Computed values

| Crystal | Symmetry | Case | Functional | Remark | Result |
|---|---|---|---|---|---|
| (101)-oriented alpha-cristobalite SiO₂ with 4.9 Q3 Si-OH surface sites per nm² | - | band of the O-H stretch of weakly hydrogen-bonded OH bonded to Si (the lower in wavenumber of 2 such; one mode per cell) at the reacting site before the step Hf-O-H* + HfCl4 → Hf-O-HfCl3* + HCl (earlier: HfCl4 binds at O-H and loses Cl as HCl, then H2O replaces the grafted group's Cl with OH, releasing HCl (three times)), in-plane cell area of 1.6 nm² | r2SCAN+rVV10 | such values missed their lab check in r2SCAN+rVV10 | band position (harmonic approximation) 3683 cm^-1; harmonic frequency of the deuterated isotopologue (D replacing H) 2683 cm^-1 |
| Fe/1H-WS₂ free-standing monolayer with a four-S vacancy cluster made of two adjacent empty columns (one Fe atom) | - | at its final position after adsorption | r2SCAN+rVV10 | - | QTAIM charge of Fe 0.40 e; Hirshfeld moment on Fe 3.12 μB; net spin moment 4 μB; minimum Fe–W distance 2.48 angstrom; minimum Fe–S distance 2.50 angstrom |
| freestanding (001)-oriented monoclinic HfO₂ (P21/c) thin film with a thickness of 12 cation layers | - | before adsorption | r2SCAN+rVV10 | not checked against measurements; the k-mesh can miss a band edge | electron affinity E_vac − EC (bulk EC, avg. of both faces) 3.19 eV |
| amorphous InGaZnO4 (cooled at 3 K/ps) | - | In atom (bonded to 5 O; 2.83 Å from the defect) at an O vacancy holding one H (charge -1; as H on metal; the missing O was bonded to 2 Ga and 2 Zn; nearest metals Zn at 1.3 Å, Zn at 1.6 Å, Ga at 2.3 Å, In at 2.8 Å and Ga at 3.2 Å) | HSE06 on r2SCAN geometries | such values missed their lab check, which had only other elements; a learned potential made the glass; it may ionize in a larger cell; metals trap two of the electrons, and in HSE06 such forms are almost never as stable as charge +1; the sign means little, as η is near 1 | ¹¹⁵In quadrupole coupling C_Q (eQV_zz/h) 150 MHz |
| gas-phase reaction CoI2 + H2 → CoHI + HI | - | - | PBE0-D3(BJ) | not checked against measurements; spin-orbit coupling is treated only roughly | molar enthalpy of reaction, Δ_rH_m, at 298 K 165.1 kJ mol⁻¹; ΔS_rxn at 298 K and 1 bar 43 J/(mol K) |
| ScAl | Pm-3m | interstitial Al, Al-Al dumbbell on Al's site, oriented about ⟨-111⟩ | PBEsol + dilute-defect thermodynamics | not checked against measurements | Arrhenius formation energy at 300 °C at exact stoichiometry 3.22 eV; effective defect formation energy E_f,eff from the local Arrhenius slope of concentration at 300 °C, off-stoichiometric with 0.2 at.% excess Al 2.72 eV; effective defect formation energy E_f,eff from the local Arrhenius slope of concentration at 300 °C, off-stoichiometric with 0.2 at.% excess Sc 3.69 eV |
| near-interfacial H_i defect in an a-Al₂O₃/a-InGaZn₄O₇ stack | - | d = 4.4 Å from interface 2 into a-InGaZn₄O₇, bonding: 1 O (q = +1), 1 In + 1 Zn (q = -1) | DFT-HSE06 | one site in one model | total spin magnetization in charge state +1 0.00 μB; nearest-neighbor distance of the H atom, to O, charge state +1 0.981 angstrom; IAO charge of the H atom, charge state +1 0.33 e |
| SiMe3Cl adsorbed on fluorinated monoclinic ZrO2(-111), with 18.0 F per nm² | - | undissociated, 0.75 molecules/nm² | ωB97M-V//r2SCAN+rVV10 | not checked against measurements; the surface is metastable, as it has a lower form; a bond of the surface opens | E_ads (negative for stable adsorption) -0.70 eV |
| gas-phase reaction Sb(OMe)3 → SbH(OMe)2 + HCHO | - | - | transition-state theory on r2SCAN-D4//PBE0-D3(BJ) | not checked against measurements | log10 of the high-pressure-limit unimolecular rate constant k∞ in s⁻¹ at 200 °C -6.5; log10 of the high-pressure-limit unimolecular rate constant k∞ in s⁻¹ at 300 °C -3.1; log10 of the high-pressure-limit unimolecular rate constant k∞ in s⁻¹ at 400 °C -0.7 |
| adsorbate-free Mo (110) facet | - | surface Mo atom (bonded to 10 Mo, and to 2 C of the adsorbate; level with the adsorbate-free surface's top heavy atom; one of 3 alike) beside intact adsorbed benzaldehyde, areal coverage of 0.89 per square nanometer | r2SCAN+rVV10 | - | shortest Mo–Mo bond 2.68 angstrom; longest Mo-Mo bond distance 3.19 angstrom; shortest Mo–C bond length to the adsorbate 2.17 angstrom; max. Mo-C bond length (substrate-adsorbate) 2.35 angstrom |
| gas-phase reaction SnCl3(NHMe) → SnHCl3 + HN=CH2 | - | - | ωB97M(2)//PBE0-D3(BJ) | not checked against measurements | molar enthalpy of reaction, Δ_rH_m, at 298 K 113.0 kJ mol⁻¹ |
| clean (0001) surface of β-Si₃N₄ | - | surface N atom (bonded to 2 Si, and to Hf of the adsorbate; 0.3 Å below the adsorbate-free surface's top heavy atom; one of 3 alike) beside intact adsorbed HfCl4, areal coverage of 0.67 per square nanometer | HSE06 ΔSCF on r2SCAN+rVV10 geometries | its lab check passed, but had no case like this; the surface is metastable, as it has a lower form; partly dissociated, with a bond stretched by over 18% | binding energy Eb of the nitrogen 1s level with respect to the vacuum level of the surface without adsorbates (calibrated to one measured line) 402.40 eV; N 1s BE shift from the substrate signal -0.26 eV |